Calculated properties

Compound & Symmetry & Functional & Result \\
\hline
Ti3CO3 & P21/m, no. 11 & r²SCAN & volume-normalized absorption cross section of a small nanosphere in water (400–700 nm) 23 μm²/μm³; volume-normalized absorption cross section of a small nanosphere in water (700–1350 nm) 11 μm²/μm³ \\
KSb4O6I & P6/mmm, no. 191 & r²SCAN & average Bader volume of K 24.6 Å³; average Bader volume of Sb 22.3 Å³; average Bader volume of O 18.8 Å³; average Bader volume of I 49.8 Å³ \\
NaCu4F8 & C2/m & r²SCAN & volume 14 Å³ per atom \\
CaLa2GaO & P4/mmm, no. 123 & r²SCAN & abs(CQ) for La 45.9 MHz; highest NQR transition frequency for La 9.81 MHz; zz component of the Ga electric-field-gradient tensor in its principal axis system -1.82 ×10²¹ V/m²; gallium electric field gradient (EFG) asymmetry parameter 0.00; abs(CQ) for Ga 7.54 MHz; highest NQR transition frequency for Ga 3.77 MHz \\